TM predicts that tetragonal TaNb<sub>2</sub>CrN<sub>2</sub> [P4/nmm] has a density of electronic states g(E) within roughly 0.4 eV on either side of the Fermi level of 0.521 states/eV per atom.
BEEF-vdW gives Hf5TiN5 [C2/m] a density of electronic states g(E) within roughly 0.4 eV on either side of the Fermi level of 0.407 states/eV per atom.
HSE06 hybrid DFT gives tetragonal TiV<sub>5</sub>Cr<sub>2</sub> [I4/mmm] a density of electronic states g(E) within roughly 0.4 eV on either side of the Fermi level of 1.112 states/eV per atom.
rev-vdW-DF2 gives aluminum on the niobium site (AlNb) in trigonal HfNbTe<sub>4</sub> [P-3m1] (1 in 4) a density of electronic states g(E) within roughly 0.4 eV on either side of the Fermi level of 0.412 states/eV per atom.